Calculated properties

With HSE06, we obtain for Ga3N2O2F11 in P-1, No. 2 a computed direct band gap of 5.16 eV.

With HSE06+D3, we obtain for molybdenum ditelluride (MoTe2) in R3m, No. 160 a net magnetic moment μ of 0.0 μ_B/atom.

With r2SCAN, we obtain for Be2Mn2Al3Ir5Se16 in P2/m a rigidity modulus of 44 GPa and an E of 112 GPa.

With HSE06, we obtain for lanthanum arsenate (LaAsO4) in I4_1/amd, No. 141 a computed VBM–CBM gap of 6.2 eV.

Calculations on Cu9Cd3SnSb3Se13 in R3, No. 146 with HSE06 yield a ΔHf of -0.4 eV atom⁻¹.

Calculations on MgZn4S5 in I-4 with r2SCAN+rVV10 yield a ΔHf of -1.1 eV atom⁻¹.

Calculations on the (100) Ca5Fe2N4 surface in P4/ncc, No. 130 with r2SCAN yield an E_surf of 0.8 J/m^2.

Calculations on MgCd3Sb8 in C222 (temperature: 300) with r2SCAN+rVV10 yield a r2SCAN-BTE phonon thermal conductivity at 300 K, maximised over all directions of 1.88 W/(m K), an isotopically pure average lattice thermal conductivity at 300 K (r2SCAN, BTE) of 1.45 W/(m K), a relative weight of four-phonon processes in the scattering of heat-conducting phonons at 300 K (r2SCAN Boltzmann transport) of 12.0 %, a phonon mean free path at 50% cumulative lattice thermal conductivity at 300 K (BTE, r2SCAN) of 58.1 nm, a lattice contribution to the thermal conductivity along a at 300 K (Boltzmann transport, r2SCAN functional) of 1.12 W/(m K) and a κL along b at 300 K (r2SCAN, phonon BTE) of 1.33 W/(m K).

With r2SCAN+U, we obtain for Cs2NiO3 in Cmcm, No. 63 a volume per atom of 22 Å³/atom.

Calculations on La2CuAlO6 in R-3, No. 148 with r2SCAN+U yield a computed Kane parameter Ep for the transition across the lowest direct bandgap of 0.00 eV, a computed absorption onset relative to the band gap of 0.16 eV, a birefringence at a wavelength of 589 nm of 0.241 and a real part of the complex refractive index at 589 nm of 2.14.

With HSE06+D3, we obtain for SbOF2 in P-1 a computed direct band gap of 3.02 eV, a computed Eg^SOC of 2.52 eV, a crystal density of 4.73 g/cm³ and an energy above the convex hull of competing phases of 191 meV atom⁻¹.

Calculations on perovskite YTiO3 in Pnma with Boltzmann equation in r2SCAN+U (remark: without scattering by spins) yield a r2SCAN+U Boltzmann-transport phonon thermal conductivity anisotropy factor (highest/lowest direction) at T = 300 K of 1.09, a lattice thermal conductivity along the least conductive direction at 300 K (BTE, r2SCAN+U) of 5.83 W/(m K) and an average κ_lat (r2SCAN+U, 300 K) of 6.03 W/(m K).

Calculations on Ba3Al6Si2O16 in P1, No. 1 with HSE06 yield a computed VBM–CBM gap of 5.9 eV.

With r2SCAN, we obtain for calcium gallate (CaGa2O4) in Fd-3m, No. 227 a ΔHf of -2.4 eV atom⁻¹.

Calculations on Ta3NbTc4 in Im-3m, No. 229 with r2SCAN yield a net magnetic moment μ of 0.0 μ_B/atom.

With HSE06, we obtain for ZnSb2 in P2_1/c, No. 14 a computed VBM–CBM gap of 0.9 eV.

Calculations on AgScTe2 in P3m1, No. 156 with HSE06 yield a computed direct band gap of 1.80 eV.

With PBEsol, we obtain for Mg2InH2 in I4/mmm, No. 139 a ΔHf of -0.1 eV atom⁻¹.

Calculations on the (113) BaRu3O6 surface in Cmcm, No. 63 with r2SCAN yield an E_surf of 1.1 J/m^2.

With r2SCAN, we obtain for lanthanum vanadate (LaVO4) in I4_1/a, No. 88 a rigidity modulus of 48 GPa and an E of 129 GPa.

With HSE06, we obtain for orthorhombic Cu8GeS6 a computed direct band gap of 1.80 eV.

Calculations on Cs4Cu2Cd5S8 in C2, No. 5 with r2SCAN yield a volume per atom of 28 Å³/atom.

Calculations on CsRbMgGeTe4 in I222, No. 23 with r2SCAN+rVV10 yield a highest AO figure of merit for longitudinal acoustic waves of 101.35 10⁻¹⁵ s³/kg, a largest Brillouin scattering figure of merit n⁷p²/ρv of 1661 10⁻⁹ m² s/kg, an orientation-averaged dn/dp of 63.05 10⁻³ per GPa and a maximum stress-optic coefficient of 85.57 per TPa.

Calculations on Ti2TaVC4 in P6_3/mmc, No. 194 with r2SCAN yield a ΔHf of -0.8 eV atom⁻¹.

Calculations on Ba3Nb2O7 in I4/mmm, No. 139 with r2SCAN yield a ΔHf of -3.1 eV atom⁻¹.

Calculations on K5Cu3O4 in P2_1, No. 4 with r2SCAN+U yield a ΔHf of -1.2 eV atom⁻¹.

With r2SCAN, we obtain for Li4Al3NbO8 in R3m, No. 160 an energy above the convex hull of competing phases of 14 meV atom⁻¹.

Calculations on Ca3Y2Te3Se2 in R3m, No. 160 with r2SCAN+rVV10 yield a volume per atom of 28 Å³/atom.

Calculations on the (010) CsRb3Hf4Ge3O16 surface in P1, No. 1 with r2SCAN yield an E_surf of 0.6 J/m^2.

Calculations on the (100) NbRhGe surface in F-43m, No. 216 with r2SCAN+rVV10 yield an E_surf of 2.7 J/m^2.

With r2SCAN+rVV10, we obtain for InCTe in P-6m2, No. 187 a crystal density of 5.22 g/cm³, an energy above the convex hull of competing phases of 8 meV atom⁻¹ and a cohesive energy per atom of 4.57 eV atom⁻¹.

With G₀W₀@r2SCAN, we obtain for CsCl-type TaW an excited-electron lifetime at 2 eV from one-shot GW of 14.3 fs, an electron λ_inel (2 eV, G₀W₀) of 9.7 nm, an electron λ_inel (5 eV, G₀W₀) of 1.3 nm, a G0W0 quasiparticle lifetime of holes 2 eV below the Fermi level of 4.4 fs and a hole IMFP at 2 eV (G0W0) of 1.6 nm.